First-principles data

Formula	Symmetry	System	Functional	Remark	Result
hexagonal BaZnOTe	P6_3mc	-	r2SCAN+rVV10 and r2SCAN	signs depend on the cell's orientation	piezoelectric charge coefficient d15 -5.7 pC/N; piezoelectric charge coefficient d31 -3.1 pC/N; piezoelectric charge coefficient d33 8.0 pC/N
RbYTe2	P63/mmc	at 300 K	r2SCAN+rVV10	-	phonon thermal conductivity in the a direction inside one 100 nm grain 2.3 W/m·K; κL ∥ b (within one 100 nm grain) 2.3 W/m·K; single-grain lattice thermal conductivity κl (c axis, 100 nm grain) 1.6 W/m·K
Mg3AsP	P21/m	-	r2SCAN+rVV10 and r2SCAN	-	electron polaron coupling constant α 1.02; stabilisation energy of the electron polaron 39 meV; Fröhlich electron-phonon coupling parameter for holes 1.51; binding energy of the hole polaron 58 meV; polaronic hole mass 1.5 m_e; effective LO phonon energy ħω_LO 38 meV
monoclinic Cu2ScO4	C2/c	at 600 K	DFT-r2SCAN	-	κ_lat 6.2 W/m·K; lattice thermal conductivity without isotope scattering 6.3 W/m·K; lattice thermal conductivity κL for 100 nm grains 5.0 W/m·K; thermal diffusivity due to phonons 1.6 mm²/s; constant-volume heat capacity 3.89 MJ/(m³ K); heat-capacity-weighted mean anharmonic linewidth relative to frequency (%) 2.4
monoclinic CrMo2Se4S2	Pc	-	r2SCAN+rVV10	-	mean Cr on-site force constant 217 N/m; mean Mo on-site force constant 363 N/m; mean Se on-site force constant 195 N/m; mean S on-site force constant 137 N/m
monoclinic SrSnGeO5	C2/c	-	DFT-r2SCAN	-	highest polar LO phonon frequency 841 1/cm
tetragonal MgHgSi2P4	I-4	-	DFT-r2SCAN	-	rms displacement of P along c at 298 K 0.092 angstrom; rms displacement of P perpendicular to c at 298 K 0.086 angstrom
tetragonal Bi2CuO4	I4cm	at 600 K	DFT-r2SCAN	-	κ_lat 2.9 W/m·K; lattice thermal conductivity without isotope scattering 2.9 W/m·K; lattice thermal conductivity κL for 100 nm grains 2.3 W/m·K; thermal diffusivity due to phonons 1.1 mm²/s; constant-volume heat capacity 2.53 MJ/(m³ K); heat-capacity-weighted mean anharmonic linewidth relative to frequency (%) 5.4
monoclinic K2Hg2(SO3)Cl4	P2_1/m	-	DFT-r2SCAN	has imaginary modes; without LO-TO splitting	highest phonon wavenumber at q = 0 (without LO–TO splitting) 1196 1/cm
rhombohedral CaTi4(PO4)6	R-3	-	DFT-r2SCAN	-	vibrational contribution to the free energy at 50 K 93 meV/atom; vibrational contribution to the free energy at 100 K 92 meV/atom; vibrational contribution to the free energy at 200 K 85 meV/atom; vibrational contribution to the free energy at 298 K 72 meV/atom; vibrational contribution to the free energy at 600 K 0.0 meV/atom; vibrational contribution to the free energy at 1000 K -145 meV/atom
hexagonal GeSe	-	at 600 K	r2SCAN+rVV10	-	κ_lat 2.6 W/m·K; lattice thermal conductivity without isotope scattering 2.6 W/m·K; lattice thermal conductivity κL for 100 nm grains 2.1 W/m·K; thermal diffusivity due to phonons 1.5 mm²/s; constant-volume heat capacity 1.73 MJ/(m³ K); heat-capacity-weighted mean anharmonic linewidth relative to frequency (%) 3.4
rhombohedral Mg3Ga2Se6	R3	mobile electrons	r2SCAN with spin–orbit coupling	-	600 K Seebeck coefficient when doped to 1e+18 carriers per cubic centimeter -416 μV/K; 600 K Seebeck coefficient when doped to 1e+19 carriers per cubic centimeter -225 μV/K; 600 K Seebeck coefficient when doped to 1e+20 carriers per cubic centimeter -80 μV/K